DFT results

At the r²SCAN level, YFCl₂ in C2/c shows an average distance between Y and its 2 nearest neighbours of 2.162 Å.